Computed values

We ran r²SCAN+rVV10 on Mg3 S1 Se2 [Immm] (under biaxial strain of -2% in the (001) plane) and found that its total energy per atom referenced to zero strain is 8.081 meV/atom and its average in-plane stress (σxx + σyy)/2 (tensile > 0) is -3.413 GPa.
We ran MACE-MPA-0 (machine-learned potential) on Cr1 Ru1 Ta1 V1 [P4mm] and found that its volume is 14.2 Å3/atom.